According to PBEsol, Si: silicon with 1 B and 1 Sb added, and 4 Si removed, structure f8bdc8 has an E − E$_{start}$ of -1.36 eV.